GaAs [F4̄3m], Ga-site Sn at the (111) ISF, in the q = +1 charge state
functional: HSE06 on r2SCAN geometries (VASP)
remark: not checked against measurements; uncertain by about 0.005 eV from the potential step across the fault
segregation energy (on the site nearest the fault plane, negative if bound, from the side of the polar fault on which the guest's energy is lower): -0.032 eV

Ru [P63/mmc], Ir on Ru's site at the I1 stacking fault on (0001)
functional: RPBE on r2SCAN geometries
remark: not checked against measurements
segregation energy (on the site nearest the fault plane, negative if bound): -0.074 eV